Formula & Symmetry & Case & Theory & Remark & Defect formation energy [eV] \\
\hline
InZn₂Au₂ & P4/mbm & neutral In-on-Zn antisite defect, 30-atom cell, from the pure elements & HSE06 hybrid DFT & doubtful: it includes the strain energy of another functional's geometry & 0.44 \\
Pt7Ge & Fm-3m & neutral Ge-on-Pt antisite (next to 12 Pt), 32-atom cell, Pt-rich & PET-MAD-S 1.6 (machine-learned potential) & - & 0.20 \\
CsRbTe & P4/nmm & neutral Rb-on-Cs antisite, 24-atom cell, from the pure elements & HSE06 hybrid DFT & doubtful: it includes the strain energy of another functional's geometry & 0.07 \\
Cr₂NbSe₆ & C2/m & neutral B in an interstitial position, 27-atom cell, from the pure elements & PET-OMat-S (machine-learned potential) & doubtful: it includes the strain energy of another functional's geometry & 1.02 \\
Y8C3N & R-3m & neutral N-on-C antisite, 24-atom cell, from the pure elements & r2SCAN meta-GGA & - & -2.34 \\
Sn₂Ge₂S₃Se₅ & P3m1 & neutral Ge vacancy (next to 6 Se), 36-atom cell, from the pure elements & SevenNet-l3i5+D3(BJ) (machine-learned potential) & - & 2.21 \\
Mg3Cd2HgS6 & Cm & neutral Cd vacancy (site 2 of 2), 36-atom cell, from the pure elements & DFT-LDA & doubtful: it includes the strain energy of another functional's geometry & 4.47 \\
HgNaSe & C2/m & neutral Na-on-Hg antisite defect, 24-atom cell, from the pure elements & GGA-PBEsol & - & -0.12 \\
In₃CuAu₁₂ & P4/mmm & neutral In-on-Au antisite defect (site 1 of 5), 32-atom cell, from the pure elements & GGA-PBEsol & doubtful & -0.29 \\
Na₂FrSbS₄ & I4̄2m & neutral Na vacancy, 32-atom cell, from the pure elements & r2SCAN meta-GGA & - & 3.84 \\
PtSnS₃Se & Cm & neutral Sn-on-Pt antisite defect, 36-atom cell, from the pure elements & rVV10 & - & -0.18 \\
SnSi7Ge8 & P-42m & neutral Si vacancy (site 2 of 4), 32-atom cell, from the pure elements & PET-OMAD-S (machine-learned potential) & - & 2.51 \\
CuZr₄Mg & P4/mmm & neutral Zr-on-Cu antisite defect, 24-atom cell, from the pure elements & r2SCAN-L & doubtful: it includes the strain energy of another functional's geometry & 1.68 \\
SnIn₂Br₂I₂ & P1̄ & neutral Br self-interstitial, 35-atom cell, from the pure elements & DFT-LDA & doubtful: it includes the strain energy of another functional's geometry & -0.73 \\
AlGa₂Zr & I4̄m2 & neutral Zr vacancy, 36-atom cell, from the pure elements & GGA-PBEsol & - & 3.10 \\
In₄Mg₄Ba₅ & P1̄ & neutral H in an interstitial position, 26-atom cell, from the pure elements & r2SCAN meta-GGA & - & -0.78 \\